1. C1 Hf1 N4 Zr4 (I4mm), As-on-N substitution (As_N) (site 2 of 4), 1 in 20: PBEsol (remark: doubtful: two programs disagree under PBEsol) substitution energy E_sub 4.68 eV
2. F8 Sn2 Zr1 (C2/m), Bi-on-Sn substitution (Bi_Sn), 1 in 6: rVV10 substitution energy E_sub 1.88 eV
3. C6 Cs2 Fe1 Mn1 N6 (I4/mmm), B-on-C substitution (B_C), 1 in 12: r2SCAN (remark: doubtful: it includes the strain energy of another functional's geometry) substitution energy E_sub -0.55 eV
4. Ga1 In1 N6 Sc4 (Pm), O-on-N substitution (O_N) (next to 1 In and 5 Sc), 1 in 12: PBEsol substitution energy E_sub -2.48 eV
5. Pt1 Te4 Ti1 (P-3m1), Sb-on-Te substitution (Sb_Te) (next to 3 Ti), 1 in 16: SevenNet-l3i5 (machine-learned potential) (remark: doubtful: it includes the strain energy of another functional's geometry) substitution energy E_sub 1.09 eV
6. famatinite Cu3SbS4, Re-on-Cu substitution (Re_Cu) (site 1 of 2), 1 in 12: HSE06 (remark: doubtful: it includes the strain energy of another functional's geometry) substitution energy E_sub 2.28 eV
7. As3 Ga1 In3 N1 (P1), Pb-on-Ga substitution (Pb_Ga), 1 in 4: r2SCAN-L (remark: doubtful: it includes the strain energy of another functional's geometry) substitution energy E_sub 1.21 eV
8. Ga7 Ni3 (Im-3m), Pd-on-Ni substitution (Pd_Ni), 1 in 12: MACE-MPA-0 (machine-learned potential) substitution energy E_sub -0.25 eV
9. Mg2Zn6S5Se3 (P3m1), Al substituting for Zn (site 3 of 6), 1 in 18: r2SCAN+SOC (remark: doubtful: it includes the strain energy of another functional's geometry) substitution energy E_sub 1.26 eV
10. O4 Sn1 Sr2 (P42/ncm), Au-on-Sn substitution (Au_Sn), 1 in 4: PBEsol substitution energy E_sub 5.86 eV
11. MgHg2Zn2Se5 (I-4m2), Ca substituting for Mg, 1 in 5: PET-MAD-S 1.6 (machine-learned potential) substitution energy E_sub -0.85 eV
12. B2 Fe1 Mo2 (P4/mbm), Al-on-B substitution (Al_B), 1 in 12: MACE-MPA-0 (machine-learned potential) substitution energy E_sub 1.99 eV
13. O6 Sb1 Sr2 Tl1 (R-3), Al-on-Tl substitution (Al_Tl), 1 in 4: GAM substitution energy E_sub -3.90 eV
14. C1 Mo1 N2 Nb2 (P3m1), Sb-on-Nb substitution (Sb_Nb) (next to 3 C and 3 N), 1 in 8: HSE06 substitution energy E_sub 5.59 eV
15. Co1 O14 S2 Te2 Y2 (P-1), Lu-on-Y substitution (Lu_Y), 1 in 4: HSE06 (remark: doubtful: it includes the strain energy of another functional's geometry) substitution energy E_sub 0.37 eV
16. G-phase MnAl12, Li-on-Mn substitution (Li_Mn), 1 in 4: rSCAN (remark: doubtful: it includes the strain energy of another functional's geometry) substitution energy E_sub 1.75 eV